Calculated properties

Compound & Space group & System & Functional & Result \\
\hline
VH & Cccm & on the lattice of TaH & DFT-PBEsol & calculated VBM–CBM gap 0.0 eV \\
Sc2N & P63mc & - & PET-MAD-S 1.6 (machine-learned potential) & G$_{H}$ 58.92 GPa; Young's modulus (Voigt–Reuss–Hill average) 145.5 GPa; elastic stiffness c11 222.6 GPa; elastic stiffness c12 43.04 GPa; elastic stiffness c13 20.50 GPa; elastic stiffness c33 210.4 GPa \\